First-principles data

Task: estimate the r2SCAN meta-GGA result for an In atom (with a share of the trapped electrons; neighbours O at 2.19, 2.24, 2.29 and 2.33 Å; H at 1.96 Å; nearest metal In at 2.93 Å; 1.81 Å from the defect) at an O vacancy holding one H (charge -1; as H on metal; the missing O was bonded to 2 In and 1 Zn; nearest metals In at 1.8 Å, In at 1.8 Å, Zn at 2.0 Å, Ga at 3.0 Å and Ga at 3.4 Å) in a-InGaZnO4 cooled at a rate of 3 × 10¹² K/s (remark: such values missed their lab check, which had only other elements; a learned potential made the glass; metals trap two of the electrons, and in HSE06 such forms are almost never as stable as charge +1).
Answer: nuclear quadrupole interaction constant C_Q(¹¹⁵In) 137 MHz and quadrupole asymmetry parameter η 0.37